Simulation summary

Task: estimate the r2SCAN meta-GGA result for Ni<sub>4</sub>MnTh (1 1 0) in Cmmm, No. 65 (remark: on the Ni side of (110), next to Mn and Ni).
Answer: DFT-r2SCAN energy of side-by-side N<sub>2</sub> dissociation products -1.11 eV

Q: What does r2SCAN meta-GGA give for the (21-1) surface of TaWB2 in C2/m (remark: on (21−1), next to B and Ta)?
A: The DFT-r2SCAN energy of side-by-side N<sub>2</sub> dissociation products is -1.80 eV.

Q: What does r2SCAN meta-GGA give for C14 Be<sub>2</sub>Fe (0001) in P6<sub>3</sub>/mmc, No. 194 (remark: on the Fe side of (0001), next to Be and Fe)?
A: The DFT-r2SCAN energy of side-by-side N<sub>2</sub> dissociation products is -1.31 eV.